Calculated properties

Calculations on a surface Al atom (bonded to 3 N, and to Cl of the adsorbate; 1.8 Å below the adsorbate-free surface's top heavy atom) beside reacted SiCl4 (split into Cl3Si (on F) and Cl (on Al)) on partially F-terminated AlN(0001) (three F to every four top Al atoms) (at a coverage of 1.00/nm²) with r²SCAN ΔSCF on r²SCAN+rVV10 geometries (remark: its lab check passed, but had no case like this; the slab has an unscreened polarization field; other products may be lower) yield a final-state (screening) contribution to the Al 2p3/2 binding energy shift from the substrate line of 0.11 eV.